When Na3PuSb2Te6 in C2/m is calculated with r2SCAN+rVV10, the electrons per atom (filled shells, Te 5s) is 1.8, the band centre from the valence band top (filled shells, Te 5s) is -10.64 eV, the electrons per atom (filled shells, Te 5p) is 4.6 and the band centre from the valence band top (filled shells, Te 5p) is -2.07 eV. When Li4Mn3Fe(BO3)4 in P1 is calculated with r2SCAN+U, the electrons per atom (filled shells, O 2p) is 5.1 and the band centre from the valence band top (filled shells, O 2p) is -4.26 eV. We ran r2SCAN+rVV10 on NaMg2(SO3)2(OH)·H2O in No. 2 and found that its electrons per atom (filled shells, H 1s) is 0.3, its band centre from the valence band top (filled shells, H 1s) is -7.31 eV, its electrons per atom (filled shells, S 3p) is 2.1, its band centre from the valence band top (filled shells, S 3p) is -5.31 eV, its electrons per atom (filled shells, O 2p) is 5.1 and its band centre from the valence band top (filled shells, O 2p) is -3.72 eV. We ran DFT (r2SCAN) on W2RhPt in No. 65 and found that its electrons per atom (filled shells, W 5d) is 4.9, its band centre from the Fermi level (filled shells, W 5d) is -3.27 eV, its electrons per atom (filled shells, Rh 4d) is 8.2, its band centre from the Fermi level (filled shells, Rh 4d) is -3.43 eV, its electrons per atom (filled shells, Pt 5d) is 8.7 and its band centre from the Fermi level (filled shells, Pt 5d) is -4.89 eV.